First-principles data

Compound  System  Method  Remark  Result
amorphous ternary oxide containing indium and zinc in a mole ratio of 1 to 3  O atom (bonded to 1 In and 3 Zn; to 4 Zn without the defect; 2.43 Å from the defect) at an O vacancy (charge +2; the missing O was bonded to 2 In and 1 Zn; nearest metals In at 2.4 Å, In at 2.4 Å, Zn at 2.7 Å, Zn at 3.0 Å and Zn at 3.4 Å)  r2SCAN  such values missed their lab check; a learned potential made the glass  C_Q(¹⁷O) -2.36 MHz; ηQ 0.41
amorphous InGaZnO_x (In/Ga/Zn molar ratio 3/2/1)  O atom (bonded to 3 In and 1 Zn; 3.18 Å from the defect) at an O vacancy holding two H (charge 0; as two H on metals; the missing O was bonded to 1 In, 1 Ga and 1 Zn; nearest metals Ga at 1.8 Å, Zn at 1.9 Å, In at 2.2 Å, Ga at 3.2 Å and Ga at 3.5 Å)  HSE06 on r2SCAN geometries  such values missed their lab check; a learned potential made the glass  C_Q(¹⁷O) 2.38 MHz
amorphous ternary oxide containing gallium and zinc in a mole ratio of 1 to 1  O atom (bonded to 2 Ga and 1 Zn at 1.85 to 2.01 Å), defect-free quenched configuration #7  HSE06 on r2SCAN geometries  such values missed their lab check; a learned potential made the glass; the sign means little, as η is near 1  C_Q(¹⁷O) 4.79 MHz
amorphous ternary oxide containing gallium and zinc in a mole ratio of 5 to 1  O atom (bonded to 3 Ga; 2.58 Å from the defect) at interstitial H (charge +1; as a hydroxyl; nearest metals Ga at 2.3 Å, Ga at 2.4 Å, Ga at 2.7 Å, Ga at 2.9 Å and Ga at 3.1 Å)  LAK on r2SCAN geometries  such values missed their lab check; a learned potential made the glass; the sign means little, as η is near 1  C_Q(¹⁷O) -4.28 MHz
amorphous In-Ga-Zn oxide (In:Ga:Zn = 1:1:2)  O atom (bonded to 2 In and 2 Zn; 2.94 Å from the defect) at interstitial H (charge -1; as H on metal; nearest metals Zn at 1.6 Å, Ga at 1.7 Å, Ga at 3.5 Å, In at 3.5 Å and In at 3.6 Å)  HSE06 on r2SCAN geometries  such values missed their lab check; a learned potential made the glass; usually not the lowest form at this charge  C_Q(¹⁷O) 1.78 MHz
amorphous ternary oxide containing indium and gallium in a mole ratio of 1 to 5  O atom (bonded to 2 In and 1 Ga; 3.45 Å from the defect) at an O vacancy with one H 2.9 Å away (charge -1; as H on metal; the missing O was bonded to 4 Ga; the metals nearest to the vacant site are Ga at 1.4 Å, Ga at 1.5 Å, Ga at 2.4 Å, Ga at 3.5 Å and Ga at 3.8 Å)  r2SCAN  such values missed their lab check; a learned potential made the glass; metals trap two of the electrons, and in HSE06 such forms are almost never as stable as charge +1  C_Q(¹⁷O) 5.19 MHz; ηQ 0.35
amorphous ternary oxide containing indium and zinc in a mole ratio of 1 to 2  O atom (bonded to 4 Zn; to 3 Zn without the defect; 3.94 Å from the defect) at an O vacancy with one H 4.2 Å away (charge -1; as H on metal; the missing O was bonded to 2 In and 2 Zn; the metals nearest to the vacant site are In at 1.6 Å, Zn at 2.0 Å, Zn at 2.5 Å, In at 3.1 Å and Zn at 3.3 Å)  HSE06 on r2SCAN geometries  such values missed their lab check; a learned potential made the glass; it may ionize in a larger cell; metals trap two of the electrons, and in HSE06 such forms are almost never as stable as charge +1  C_Q(¹⁷O) 3.56 MHz
amorphous InGaZnO_x (In/Ga/Zn molar ratio 1/3/6)  O atom (bonded to 1 In, 1 Ga and 2 Zn; 3.94 Å from the defect) at interstitial H (charge -1; as H on metal; nearest metals Zn at 1.7 Å, Zn at 1.7 Å, Zn at 3.1 Å, Zn at 3.1 Å and Zn at 3.3 Å)  HSE06 on r2SCAN geometries  such values missed their lab check; a learned potential made the glass; usually not the lowest form at this charge  C_Q(¹⁷O) 2.44 MHz
amorphous InGaZnO_x (In/Ga/Zn molar ratio 2/1/2)  O atom (neighbours Zn at 2.05 Å (which has 4 O), In at 2.08 Å (4 O), In at 2.10 Å (6 O), In at 2.17 Å (5 O); 2.25 Å from the defect) at an O vacancy (charge +2; the missing O was bonded to 1 In and 3 Zn; nearest metals Zn at 1.9 Å, Zn at 2.4 Å, Zn at 2.4 Å, In at 2.6 Å and Zn at 3.1 Å)  HSE06 on r2SCAN geometries  such values missed their lab check; a learned potential made the glass  C_Q(¹⁷O) 2.28 MHz; ηQ 0.84
amorphous ternary oxide containing gallium and zinc in a mole ratio of 2 to 1  O atom (neighbours Ga at 1.82 Å (which has 4 O), Zn at 1.87 Å (4 O), Zn at 2.02 Å (4 O); 3.33 Å from the defect) at an O vacancy holding one H (charge -1; as H on metal; the missing O was bonded to 3 Ga; nearest metals Ga at 1.2 Å, Ga at 1.8 Å, Ga at 2.8 Å, Ga at 2.9 Å and Zn at 3.5 Å)  HSE06 on r2SCAN geometries  such values missed their lab check; a learned potential made the glass; metals trap two of the electrons  C_Q(¹⁷O) 5.28 MHz; ηQ 0.66
amorphous ternary oxide containing indium and gallium in a mole ratio of 1 to 2  O atom (bonded to 1 In and 2 Ga; 2.70 Å from the defect) at an O vacancy with two H 3.5 and 4.1 Å away (charge 0; as two H on metals; the missing O was bonded to 1 In and 2 Ga; the metals nearest to the vacant site are Ga at 2.0 Å, In at 2.0 Å, Ga at 2.3 Å, In at 3.0 Å and In at 3.5 Å)  HSE06 on r2SCAN geometries  such values missed their lab check; a learned potential made the glass  C_Q(¹⁷O) 6.86 MHz
amorphous ternary oxide containing gallium and zinc in a mole ratio of 1 to 2  O atom (bonded to 2 Ga and 2 Zn at 1.87 to 2.10 Å), defect-free quenched configuration #7  r2SCAN  such values missed their lab check; a learned potential made the glass  C_Q(¹⁷O) -2.68 MHz; ηQ 0.83
amorphous In-Ga-Zn oxide (In:Ga:Zn = 10:1:1)  O atom (bonded to 2 In and 1 Ga; 3.21 Å from the defect) at an O vacancy with one H 2.3 Å away (charge -1; as H on metal; the missing O was bonded to 3 In; the metals nearest to the vacant site are In at 1.5 Å, In at 1.9 Å, In at 2.3 Å, In at 3.1 Å and In at 3.5 Å)  r2SCAN  such values missed their lab check; a learned potential made the glass; it may ionize in a larger cell; metals trap two of the electrons, and in HSE06 such forms are almost never as stable as charge +1  C_Q(¹⁷O) 4.53 MHz; ηQ 0.46
amorphous Ga2O3  O atom (bonded to 3 Ga; 3.72 Å from the defect) at an O vacancy (charge +2; the missing O was bonded to 3 Ga; nearest metals Ga at 1.9 Å, Ga at 1.9 Å, Ga at 2.0 Å, Ga at 3.1 Å and Ga at 3.2 Å)  r2SCAN  such values missed their lab check; a learned potential made the glass  C_Q(¹⁷O) 4.19 MHz; ηQ 0.46
amorphous InGaZnO_x (In/Ga/Zn molar ratio 1/4/1)  O atom (bonded to 1 In and 2 Ga at 1.82 to 2.13 Å), defect-free quenched configuration #7  r2SCAN  such values missed their lab check; a learned potential made the glass  C_Q(¹⁷O) 5.02 MHz; ηQ 0.65
amorphous ternary oxide containing indium and gallium in a mole ratio of 3 to 1  O atom (bonded to 3 In; 3.75 Å from the defect) at interstitial H (charge -1; as a hydroxyl; nearest metals In at 2.3 Å, In at 2.4 Å, In at 2.7 Å, In at 2.9 Å and In at 2.9 Å)  HSE06 on r2SCAN geometries  such values missed their lab check; a learned potential made the glass; metals trap two of the electrons, and in HSE06 such forms are almost never as stable as charge +1  C_Q(¹⁷O) 5.37 MHz